Computed values

InSb (F-43m) with Se on 1.56% of the Sb sites (2.3×10²⁰ cm⁻³), periodic array of neutral dopants, at the undoped r2SCAN+rVV10 lattice, no spin-orbit coupling
functional: r2SCAN
remark: not checked against measurements
rigid-band EF − E_CBM of the pure host at equal electron concentration: 0.842 eV
g(EF) of the undoped host in the rigid-band model at equal electron concentration: 1.9e+21 per eV per cm³

reaction Ni(CH2CHCH2)(Cp)* → Ni(Cp)* + CH2CHCH2* on Ni/Si-terminated NiSi(111) precovered with 2.6 Si per nm², 1.16 nm² cell
functional: harmonic transition-state theory on optB88-vdW//rev-vdW-DF2
remark: the same calculation in rev-vdW-DF2 missed its lab check on clean surfaces' barriers; may be too fast, as any rise to the separated fragments isn't counted
log10 of the forward rate constant in s⁻¹ at 200 °C: 8.0
log10 of the forward rate constant in s⁻¹ at 300 °C: 8.9
log10 of the forward rate constant in s⁻¹ at 400 °C: 9.6

initially clean buckled-dimer Si(100)-p(2×2) with 13.5 F atoms added per nm², one impact of a neutral 25 eV He atom, incident along the normal, on a line that passes 0.72 Å from F 1.0 Å above the top and 1.81 Å from Si 0.2 Å below the top, slab at 0 K, depths below the host's highest atom, negative above it
functional: r2SCAN molecular dynamics
remark: one trajectory, not a mean
projectile depth after 0.4 fs: -3.70 angstrom
projectile depth after 2.2 fs: -3.05 angstrom
projectile depth after 4.1 fs: -2.40 angstrom
projectile depth after 6 fs: -1.79 angstrom
projectile depth after 8.6 fs: -1.19 angstrom
projectile depth after 10.8 fs: -0.81 angstrom

amorphous phase of In-Ga-Zn-O with 5:1:3 cation stoichiometry, O atom (neighbours Zn at 1.93 Å (which has 3 O), Zn at 2.05 Å (5 O), Ga at 2.06 Å (5 O), In at 2.19 Å (5 O); 2.49 Å from the defect) at an O vacancy holding one H (charge +1; as H on metal; the missing O was bonded to 1 In, 1 Ga and 1 Zn; nearest metals Ga at 1.7 Å, Zn at 1.8 Å, In at 2.3 Å, Zn at 3.4 Å and In at 3.5 Å)
functional: r2SCAN ΔSCF
remark: not checked against measurements; a learned potential made the glass; without the cell's charged background, about 0.2 eV higher per unit of positive charge
EB(O 1s) − ⟨EB(O 1s, defect-free film)⟩: 0.12 eV